DFT results

compound & symmetry & method & lowest ω_opt(Γ) (< 0 if imaginary) [cm^-1] & average high-frequency dielectric constant & polarization-averaged long-wavelength refractive index & birefringence Δn (n_e − n_o) \\
\hline
Sr4ZnO5 & I4/mmm & PBEsol & -233.9 & 4.273 & 2.067 & 0.009 \\